r2SCAN gives KOs(PO4)2 [R-3] an electron effective mass m* of 5.20 m_0.